DFT results

Compound & Space group & System & Method & Remark & Energy of formation [eV] \\
\hline
SnSi$_8$C & P1 & v$_\text{Si}^{×}$ (site 7 of 8), 30-atom supercell, referenced to the pure elements & PET-MAD-S 1.6 (machine-learned potential) & - & 3.35 \\
In4GaAs4Sb & Imm2 & neutral Ga-on-In antisite (site 1 of 4), 30-atom cell, from the pure elements & HSE06 & doubtful: it includes the strain energy of another functional's geometry & -0.11 \\
In$_3$Ga$_3$As$_2$Sb$_4$ & P3m1 & v$_\text{In}^{×}$ (site 1 of 3), 36-atom supercell, referenced to the pure elements & GGA-PBEsol & - & 1.34 \\
In3Al2P4Sb & Cm & neutral In vacancy (site 3 of 3), 30-atom cell, from the pure elements & r2SCAN+rVV10 & - & 4.36 \\
HfPt$_3$Se$_8$ & P-3m1 & v$_\text{Se}^{×}$ (site 4 of 4), 36-atom supercell, referenced to the pure elements & r2SCAN+D3(BJ) & - & 2.10 \\
MgZr$_3$N & Pmmm & O$_\text{i}^{×}$, 30-atom supercell, referenced to the pure elements & GGA-PBEsol & - & -4.99 \\
RbKAuSb & P21/m & neutral Rb vacancy, 32-atom cell, from the pure elements & MS-PBEl & doubtful: it includes the strain energy of another functional's geometry & 1.14 \\
TiMnCoSn & F-43m & Mn$_\text{Co}^{×}$, 32-atom supercell, referenced to the pure elements & LDA & doubtful: it includes the strain energy of another functional's geometry & 0.78 \\
Cu$_2$GaAlTe$_4$ & I-42m & v$_\text{Te}^{×}$, 32-atom supercell, referenced to the pure elements & GGA-PBEsol & doubtful & 2.67 \\
ScTi$_3$As$_2$ & I4mm & As$_\text{Ti}^{×}$ (5-fold site), 30-atom supercell, referenced to the pure elements & r²SCAN & - & 2.65 \\
L12 Fe$_3$Ni & - & Fe$_\text{Ni}^{×}$, supercell size: 32 atoms, chemical potential limit: Ni-rich & GGA-PBEsol & doubtful & -0.12 \\
La$_6$Ge$_2$AsTe$_3$ & P-1 & Ge$_\text{i}^{×}$, 36-atom supercell, referenced to the pure elements & HSE06 & doubtful: it includes the strain energy of another functional's geometry & 1.70 \\
Sr$_3$Al$_2$SnO$_9$ & P-3m1 & H$_\text{i}^{×}$, 45-atom supercell, referenced to the pure elements & GGA-PBEsol & - & -1.60 \\
Ti$_2$Pd$_2$InGa & P-6m2 & v$_\text{Ga}^{×}$, 36-atom supercell, referenced to the pure elements & PET-OMat-S (machine-learned potential) & - & 1.19 \\
K$_2$ThSnSe$_4$ & P2/m & H$_\text{i}^{×}$, 32-atom supercell, referenced to the pure elements & SevenNet-0 (machine-learned potential) & - & 0.94 \\
La$_6$RuIr$_2$Rh & R3 & Rh$_\text{i}^{×}$, 30-atom supercell, referenced to the pure elements & r2SCAN+D3(BJ)-ATM & - & -0.88 \\